Formula & Symmetry & Case & Theory & Remark & γ_surf [J m-2] \\
\hline
Ge5Te2S8 & I-4 & (110) surface & r²SCAN & - & 0.47 \\
Be2PCl & No. 33 & (210)-oriented surface & r²SCAN & perhaps lowered by a distortion & 0.53 \\
Ga9Ge2BiAs6 & No. 5 & (910)-oriented surface & r²SCAN & - & 0.71 \\
Cu3Au-type TiPt3 & - & (221)-oriented surface & r²SCAN & - & 2.17 \\
CsB3C2N2 & No. 174 & (0001)-oriented surface & r²SCAN & may be polar & 0.32 \\
RuNbO4 (ruthenium niobium oxide) & No. 14 & (11-1)-oriented surface & r²SCAN & - & 1.37 \\
AcCl3 (actinium chloride) & No. 176 & (23-50)-oriented surface & r2SCAN+rVV10 & - & 0.34 \\
LaSmAl2O6 (lanthanum samarium aluminum oxide) & No. 31 & (210)-oriented surface & r²SCAN & - & 1.62 \\
Na6HfSn2S9 (sodium hafnium tin sulfide) & No. 12 & (40-1)-oriented surface & r2SCAN+rVV10 & - & 0.60 \\
perovskite NdNiO3 & No. 62 & (100)-oriented surface & r²SCAN & - & 1.47 \\
Cs6Pb5InBr18 (cesium lead indium bromide) & No. 2 & (101)-oriented surface & r2SCAN+rVV10 & perhaps lowered by a distortion & 0.22 \\
CsSm2CuSe4 & Cmcm & (130) surface & r2SCAN+rVV10 & - & 0.50 \\
intermetallic Ta2Nb2WRe3 & No. 224 & (321)-oriented surface & r²SCAN & - & 3.53 \\
NiAl2Se (nickel aluminum selenide) & No. 166 & (0001)-oriented surface, no spin & r²SCAN & - & 0.05 \\
Zr8Ru2N5 (zirconium ruthenium nitride) & No. 123 & (111)-oriented surface & r²SCAN & - & 1.89 \\
intermetallic Zr4W3Re5 & No. 166 & (10-17)-oriented surface & r²SCAN & - & 3.08 \\
alpha-Pb3V2O8 & No. 5 & (001)-oriented surface & r²SCAN & - & 0.19 \\
Ni2CrTh4N7 (nickel chromium thorium nitride) & No. 71 & (001)-oriented surface & r2SCAN+rVV10 & - & 1.63 \\
Si4O7S2 & No. 15 & (001)-oriented surface & r²SCAN & - & 0.42 \\
ZnWN2 & P63mc & (0001) surface & r²SCAN & may be polar & 1.72 \\
(NH4)3MgZn4Ga2F15 & No. 5 & (100)-oriented surface & r²SCAN & - & 0.35 \\
Th2HfTaON5 & Pc & (010) surface & r²SCAN & - & 1.59 \\
Sr5W3O14 (strontium tungsten oxide) & No. 41 & (111)-oriented surface & r²SCAN & may be polar & 0.96 \\
intermetallic HfCoGa5 & No. 123 & (113)-oriented surface, no spin & r²SCAN & - & 1.16 \\
Sn6As4OS & No. 8 & (010)-oriented surface & r²SCAN & - & 0.32 \\
TiO(NO3)2 & No. 144 & (01-11)-oriented surface & r2SCAN+U+rVV10 & perhaps lowered by a distortion & 0.47 \\
ScWC2 (scandium tungsten carbide) & No. 194 & (10-14)-oriented surface & r²SCAN & - & 2.26 \\
PrWN3 (praseodymium tungsten nitride) & No. 62 & (120)-oriented surface & r²SCAN & - & 1.17 \\
Cd27Be6Ga2S35 (cadmium beryllium gallium sulfide) & No. 1 & (110)-oriented surface & r²SCAN & - & 0.53 \\
Co5Rh6Si & P4/mmm & (111) surface & r²SCAN & - & 2.35 \\
MgZnAs4 (magnesium zinc arsenide) & No. 17 & (110)-oriented surface & r²SCAN & - & 0.63 \\
Ti8Ga5N4 & P-6m2 & (0001) surface & r²SCAN & - & 1.38 \\